DFT results

Crystal	Space group	Case	Method	Maximum first-shell bond length around titanium [Å]
TiSi2O6	#5	uniaxial [010] strain of +1.6%	PBEsol	1.806